Calculated properties

When LiAs3O4Br2 (Pc) is calculated with r2SCAN+rVV10, the heat of formation is -1.26 eV per atom.

We ran r2SCAN+rVV10 on RbMgBr3 (P4/mbm) and found that its heat of formation is -1.83 eV per atom.

We ran r2SCAN on CoZr4Ge (I422, No. 97) and found that its heat of formation is -0.45 eV per atom.

We ran r2SCAN on Ag2BaS2 (P-3m1, No. 164) and found that its heat of formation is -1.05 eV per atom.

We ran r2SCAN+rVV10 on PdTlPS4 (I4/mcm, No. 140) and found that its heat of formation is -0.43 eV per atom.

When ThAg2F6 (P-62m, No. 189) is calculated with r2SCAN, the heat of formation is -3.00 eV per atom.

We ran r2SCAN on NbO-type WN and found that its heat of formation is -0.48 eV per atom. In the lab, WN (δ, WC-type, P-6m2) shows a formation enthalpy of -24.5 kJ/mol (298 K).

We ran r2SCAN on TiSr2BaO5 (Immm, No. 71) and found that its heat of formation is -3.21 eV per atom.